optB86b-vdW gives a two-layer slab of CdI2-type PbCl2 stacked parallel as AbC AbC (atomic planes listed from the bottom, A/B/C for anions and a/b/c for cations) (remark: not checked against measurements) a valence band maximum relative to the vacuum above of -7.383 eV and a conduction band minimum relative to the vacuum above of -4.464 eV.
HSE06-D3(BJ)//r2SCAN+rVV10 gives the etch step (*Ge)2GeH2 + H(g) → (*Ge)GeH3 + *Ge• (H• breaking the Ge-Ge back bond; once the site has reacted with 1 H2) on Ge(111) with a monolayer of H (one on each outermost Ge atom) (in-plane cell area of 1.25 nm²) (remark: its k-points omit Γ, so the gap may be too wide) a calculated gap of the thin slab with its surface states (before the step) of 1.88 eV, a highest occupied level of the slab (before the step, relative to vacuum) of -4.91 eV and a lowest unoccupied level of the slab (before the step, relative to vacuum) of -3.03 eV.